Computed values

| Formula | Symmetry | Method | Remark | ΔEf [eV atom⁻¹] |
|---|---|---|---|---|
| VHfCN | #119 | r2SCAN | - | -1.17 |
| CoZnTe2 | #160 | PBE | doubtful: it includes the strain energy of another functional's geometry | -0.02 |
| Mg6Zn2PN | #123 | PBE+D3 | doubtful: it includes the strain energy of another functional's geometry | -0.11 |
| Zr2Ge2PF | #99 | PBE | - | -1.13 |